Calculated properties

Task: estimate the HSE06 (relaxed in HSE06) + transition-state theory with r2SCAN prefactors result for hydrogen interstitial (H_i) in a-In-Ga-Zn-O with In:Ga:Zn = 1:2:1 (N = 171 atoms, sample 5) (remark: a learned potential made the glass; the activation energy is too high, to judge by measurements; the highest saddle's energy is only estimated).
Answer: log₁₀(D / cm² s⁻¹) at 100 °C for EF = E_CBM, including trapping at q = -1 -16.1, log₁₀(D / cm² s⁻¹) at 200 °C for EF = E_CBM, including trapping at q = -1 -13.0, log₁₀(D / cm² s⁻¹) at 300 °C for EF = E_CBM, including trapping at q = -1 -11.0 and log₁₀(D / cm² s⁻¹) at 400 °C for EF = E_CBM, including trapping at q = -1 -9.6